DFT results

Cl on N's site beside Cl on N's site in free-standing monolayer h-BN; r2SCAN+rVV10 (remark: not checked against measurements); binding energy of the complex (positive means attraction) for neutral defects 1.50 eV
Nb on Mo's site beside Cl on S's site in free-standing monolayer 2H-MoS2; rev-vdW-DF2 (remark: not checked against measurements); binding energy of the complex (positive means attraction) for neutral defects 1.80 eV